First-principles data

Compound  Symmetry  System  Functional  Result
InAgPtMg  No. 216  on the lattice of MgPtCuIn  PET-OMAD-S (machine-learned potential)  frequency of the lowest Γ-point optical mode (negative values denote imaginary frequencies) 103.8 cm-1
La2Pd2PBiO2  No. 99  at 10 GPa  DFT-LDA  electronic density of states near the Fermi level (within about 0.2 eV) 0.430 states/eV per atom